r²SCAN gives PrMnSi2 (Cmcm) a D_calc of 5.54 g/cm^3, an E_hull (compound itself excluded from the hull) of -6 meV/atom and an electronic density of states at the Fermi level N(EF) of 0.32 per eV per atom.